We ran r2SCAN+U on SnNiO3 (R-3, #148) and found that its ρ_calc is 6.71 g/cm^3 and its energy relative to competing phases is 52 meV per atom.

When Pd3HgSn8 (Pm-3m) is calculated with r2SCAN meta-GGA, the ρ_calc is 8.40 g/cm^3, the cohesive energy is 3.41 eV atom⁻¹ and the DOS at the Fermi level is 0.401 per eV per atom.